Computed values

SevenNet-0 (machine-learned potential) gives orthorhombic PdCoNi<sub>5</sub>AgIn<sub>4</sub> in Pmm2 (remark: doubtful: the cell and its end members may not have kept one structure) a mixing energy relative to PdNi<sub>6</sub>AgIn<sub>4</sub> and PdCo<sub>6</sub>AgIn<sub>4</sub> in the Pmm2 structure of 12.35 meV per atom. DFT (PBE) gives orthorhombic PdCo<sub>5</sub>NiAgIn<sub>4</sub> in Pmm2 (remark: doubtful: the cell and its end members may not have kept one structure) a mixing energy relative to PdNi<sub>6</sub>AgIn<sub>4</sub> and PdCo<sub>6</sub>AgIn<sub>4</sub> in the Pmm2 structure of 8.993 meV per atom.